Calculated properties

Ca3PdGa3Ge2 in P31m, Sn substituting for Ge, 1 in 6 by MACE-MPA-0 (machine-learned potential) -> substitutional energy 0.31 eV
Al2BAs3 in I-4m2, no. 119, Ga incorporated on the B sublattice, 1 in 5 by PET-OMat-S (machine-learned potential) -> substitutional energy -2.01 eV
LaCu3S3 in R-3, no. 148, N incorporated on the S sublattice, 1 in 12 by PBEsol -> substitutional energy 2.66 eV
BaSb3 in C2/m, no. 12, P incorporated on the Sb sublattice (3-fold site), 1 in 24 by PBEsol -> substitutional energy 0.24 eV
La2CrAl3 in P63/mmc, Mo substituting for Cr, 1 in 6 by r2SCAN+rVV10 -> substitutional energy 0.23 eV
chalcopyrite cadmium germanium diphosphide in I-42d, no. 122, Ca incorporated on the Cd sublattice, 1 in 8 by HSE06 (remark: doubtful: it includes the strain energy of another functional's geometry) -> substitutional energy -0.99 eV
MgCdZnSe3 in Imm2, no. 44, Al incorporated on the Zn sublattice, 1 in 5 by N12 (remark: doubtful: it includes the strain energy of another functional's geometry) -> substitutional energy 0.99 eV
ScAuGa in P-6m2, no. 187, Hg incorporated on the Ga sublattice, 1 in 12 by PET-OMAD-S (machine-learned potential) -> substitutional energy 0.94 eV
CdZn3STe3 in Pm, Br substituting for Te (site 3 of 6), 1 in 12 by HSE06 (remark: doubtful: it includes the strain energy of another functional's geometry) -> substitutional energy 0.92 eV
Zr5Pb3Sb in P63/mcm, no. 193, Mg incorporated on the Pb sublattice, 1 in 12 by HSE06 -> substitutional energy 1.49 eV
Be2GeSiP4 in I-4, Sn substituting for P, 1 in 16 by PBEsol -> substitutional energy 2.14 eV
cotunnite hafnium dioxide in Pnma, no. 62, W incorporated on the Hf sublattice, 1 in 8 by r2SCAN -> substitutional energy 6.60 eV
TiSi2 (titanium disilicide) in P3212, no. 153, Ca incorporated on the Ti sublattice, 1 in 9 by r2SCAN+rVV10 -> substitutional energy 3.55 eV
Sc2GeSe4 in R3m, no. 160, S incorporated on the Se sublattice (site 1 of 4), 1 in 16 by LDA (remark: doubtful: it includes the strain energy of another functional's geometry) -> substitutional energy -0.17 eV
SrIr2Zn in R-3m, no. 166, Fe incorporated on the Ir sublattice, 1 in 16 by r2SCAN (remark: doubtful) -> substitutional energy 0.30 eV
α-Ta2C in P-3m1, Au substituting for Ta, 1 in 18 by r2SCAN -> substitutional energy 3.49 eV
TiTa2B4 in Immm, no. 71, Nb incorporated on the Ta sublattice, 1 in 10 by r2SCAN+SOC (remark: doubtful: it includes the strain energy of another functional's geometry) -> substitutional energy 0.07 eV
Sc2VRh5B2 in P4/mbm, Nb substituting for V, 1 in 4 by r2SCAN+rVV10 (remark: doubtful: it includes the strain energy of another functional's geometry) -> substitutional energy -0.03 eV
Mg2WRh3 in P4/mmm, no. 123, Ru incorporated on the Rh sublattice (next to 8 Mg and 4 Rh), 1 in 12 by PBEsol -> substitutional energy 1.45 eV
AgCu2PS4 in Pmn21, no. 31, Ni incorporated on the Ag sublattice, 1 in 4 by HSE06 (remark: doubtful: it includes the strain energy of another functional's geometry) -> substitutional energy -0.30 eV
ordered SnS1.5Te0.5, P incorporated on the S sublattice (site 2 of 3) in a sheet, 1 in 18 by r2SCAN+SOC (remark: doubtful: it includes the strain energy of another functional's geometry) -> substitutional energy 1.77 eV
L12 VCo3, Cr incorporated on the vanadium sublattice, 1 in 8 by PET-OMat-S (machine-learned potential) -> substitutional energy 0.86 eV
L12 Au3Cu, Pb incorporated on the Au sublattice, 1 in 24 by OFR2 (remark: doubtful: it includes the strain energy of another functional's geometry) -> substitutional energy 0.77 eV
L12 TaCo3, Nb incorporated on the Co sublattice, 1 in 24 by PBEsol -> substitutional energy 1.36 eV
Ti4Zr2C5 in C2/m, no. 12, Nb incorporated on the Zr sublattice, 1 in 6 by r2SCAN+D3(BJ) -> substitutional energy 0.86 eV
Hf5Fe2Au in I4/mcm, Nb substituting for Hf (14-fold site), 1 in 20 by r2SCAN -> substitutional energy 0.60 eV
Sr2PbSnO6 in P21/c, no. 14, Bi incorporated on the Pb sublattice, 1 in 4 by r2SCAN+SOC -> substitutional energy 0.35 eV
stannite-type copper zinc tin sulphide, Cd incorporated on the Cu sublattice, 1 in 10 by HSE06 (remark: doubtful: it includes the strain energy of another functional's geometry) -> substitutional energy 0.89 eV
RuCu3Al8 in Pm-3m, no. 221, Si incorporated on the Al sublattice, 1 in 32 by MACE-MPA-0 (machine-learned potential) -> substitutional energy 0.06 eV
MgCdSSe in P3m1, no. 156, As incorporated on the S sublattice (next to 3 Cd and 1 Mg), 1 in 8 by HSE06 (remark: doubtful: it includes the strain energy of another functional's geometry) -> substitutional energy 2.81 eV
AgNi2AsO6 in R3, no. 146, Zn incorporated on the Ag sublattice, 1 in 4 by SOGGA (remark: doubtful: it includes the strain energy of another functional's geometry) -> substitutional energy -3.00 eV
CaCu2O3 in Pmmn, Ta substituting for Ca, 1 in 8 by r2SCAN+SOC (remark: doubtful: it includes the strain energy of another functional's geometry) -> substitutional energy -0.72 eV